DFT results

- Ba7Ir6O19 [C2/m]: r2SCAN G 47.6 GPa, modulus of elasticity 125 GPa, Poisson's ratio σ 0.31, density ρ 8.65 g/cc, hydrostatic bulk modulus 110 GPa, universal anisotropy index (5G_V/G_R + K_V/K_R − 6) 0.32
- cubic Laves phase LaAl2 [Fd-3m]: r2SCAN G 48.4 GPa, modulus of elasticity 118 GPa, Poisson's ratio σ 0.22, density ρ 4.76 g/cc, hydrostatic bulk modulus 70.1 GPa, universal anisotropy index (5G_V/G_R + K_V/K_R − 6) 0.11; vs observed: density 4.74 g/cm³ (X-ray density), bulk modulus 69 GPa
- MoNbCa2O6 [C2/m, monoclinic]: r²SCAN+U G 78.2 GPa, modulus of elasticity 204 GPa, Poisson's ratio σ 0.31, density ρ 4.90 g/cc, hydrostatic bulk modulus 173 GPa, universal anisotropy index (5G_V/G_R + K_V/K_R − 6) 0.73
- YSi [Cmcm, orthorhombic]: r2SCAN G 65.9 GPa, modulus of elasticity 159 GPa, Poisson's ratio σ 0.20, density ρ 4.45 g/cc, hydrostatic bulk modulus 88.9 GPa, universal anisotropy index (5G_V/G_R + K_V/K_R − 6) 0.23; vs observed: YSi (Bf, Cmcm): density 4.5 g/cm³
- SrYCr2O8 [F222]: r²SCAN+U G 35.9 GPa, modulus of elasticity 96.9 GPa, Poisson's ratio σ 0.35, density ρ 4.04 g/cc, hydrostatic bulk modulus 105 GPa, universal anisotropy index (5G_V/G_R + K_V/K_R − 6) 4.5
- Al2MgY4 [R-3m, rhombohedral]: r2SCAN G 30.0 GPa, modulus of elasticity 75.3 GPa, Poisson's ratio σ 0.25, density ρ 3.81 g/cc, hydrostatic bulk modulus 50.9 GPa, universal anisotropy index (5G_V/G_R + K_V/K_R − 6) 0.27
- MgAu4Zn2Sn [R-3m]: r2SCAN G 12.6 GPa, modulus of elasticity 35.9 GPa, Poisson's ratio σ 0.43, density ρ 12.2 g/cc, hydrostatic bulk modulus 75.9 GPa, universal anisotropy index (5G_V/G_R + K_V/K_R − 6) 6.9
- Bi2SrBa3O9 [P-3m1, trigonal]: r2SCAN G 49.7 GPa, modulus of elasticity 128 GPa, Poisson's ratio σ 0.29, density ρ 7.07 g/cc, hydrostatic bulk modulus 98.5 GPa, universal anisotropy index (5G_V/G_R + K_V/K_R − 6) 0.50
- C9H16Cl2NO8Pr [P-1, triclinic]: r²SCAN+rVV10 G 9.0 GPa, modulus of elasticity 23.8 GPa, Poisson's ratio σ 0.32, density ρ 2.14 g/cc, hydrostatic bulk modulus 22.0 GPa, universal anisotropy index (5G_V/G_R + K_V/K_R − 6) 0.65
- MnSb2O4 [P42/mbc]: r²SCAN+U G 17.3 GPa, modulus of elasticity 46.2 GPa, Poisson's ratio σ 0.34, density ρ 5.22 g/cc, hydrostatic bulk modulus 46.9 GPa, universal anisotropy index (5G_V/G_R + K_V/K_R − 6) 4.9; vs observed: density 5.31 g/cm³ (Pb3O4 type, X-ray density)
- C22H24CuN6O10 [P-1, triclinic]: r²SCAN+rVV10 G 5.7 GPa, modulus of elasticity 15.6 GPa, Poisson's ratio σ 0.36, density ρ 1.68 g/cc, hydrostatic bulk modulus 17.5 GPa, universal anisotropy index (5G_V/G_R + K_V/K_R − 6) 3.4
- Ir4RuW5 [P4/mmm, tetragonal]: r2SCAN G 193 GPa, modulus of elasticity 491 GPa, Poisson's ratio σ 0.27, density ρ 20 g/cc, hydrostatic bulk modulus 354 GPa, universal anisotropy index (5G_V/G_R + K_V/K_R − 6) 0.72